InAl3Sb4 in Cm, (010) surface, 6.6 Å film by r²SCAN -> electron affinity (EA) 4.73 eV
HfSSe in P21/m, sheet, 1 layer by HSE06+D3(BJ) -> electron affinity (EA) 4.84 eV
tin monoxide in No. 29, two-dimensional (2D) nanosheet, 1L nanosheet by HSE06 -> electron affinity (EA) 2.37 eV; vs measured: SnO (P4/nmm): electron affinity 3.8 eV (printed film about 4 nm thick, UPS)
LuScS₂Br₂, two-dimensional (2D) nanosheet by HISS -> electron affinity (EA) 3.97 eV
ordered InTe₀.₅S₀.₅ in No. 31, (110)-oriented surface, thickness t = 15.6 Å by HSE06 -> electron affinity (EA) 3.98 eV
ZnIn2SnSb4 in I-42m, (100) surface, 9.6 Å film by PBEsol -> electron affinity (EA) 4.46 eV
ordered GaP₀.₆As₀.₄ in No. 44, (100)-oriented surface, thickness t = 7.8 Å by HISS -> electron affinity (EA) 3.84 eV
cesium hexafluoroaurate in No. 166, (11-20)-oriented surface, thickness t = 4.0 Å by HSE06 -> electron affinity (EA) 5.44 eV
rutile MgF2 in P42/mnm, (101) surface, 12.8 Å film by HSE12 -> electron affinity (EA) 1.58 eV
ordered In₀.₂₅Ga₀.₂₅Al₀.₅P₀.₅Sb₀.₅ in No. 8, (010)-oriented surface, thickness t = 8.3 Å by PBEsol+D3(BJ) -> electron affinity (EA) 3.68 eV
Na₂SrCoO₄ in No. 82, (100)-oriented surface, thickness t = 14.2 Å by HISS -> electron affinity (EA) 4.08 eV
ordered K₀.₂Na₀.₈I in No. 71, (100)-oriented surface, thickness t = 4.6 Å by r2SCAN+D3(BJ)-ATM -> electron affinity (EA) 1.74 eV
MgHgBeS₃ in No. 156, (11-20)-oriented surface, thickness t = 3.9 Å by r2SCAN+rVV10 -> electron affinity (EA) 3.33 eV
TaNbO₅ in No. 11, (010)-oriented surface, thickness t = 5.7 Å by HSE06@PBE -> electron affinity (EA) 3.10 eV
LiSnAs in No. 166, (10-11)-oriented surface, thickness t = 10.8 Å by r²SCAN -> electron affinity (EA) 3.18 eV
orthorhombic yttrium indium oxide, (001)-oriented surface, thickness t = 8.2 Å by HSE06 -> electron affinity (EA) 3.38 eV